{"formula": "C5H12N2S", "sg": "C2/c", "xc": "r²SCAN+rVV10", "average C Bader charge [e]": 0.41, "average H Bader charge [e]": 0.05, "average N Bader charge [e]": -1.25, "average S Bader charge [e]": -0.13}
{"formula": "C20H24CoN14O4", "sg": "P-1", "xc": "r²SCAN+rVV10", "average Co Bader charge [e]": 1.41, "average C Bader charge [e]": 0.34, "average O Bader charge [e]": -1.25, "average N Bader charge [e]": -0.69, "average H Bader charge [e]": 0.27}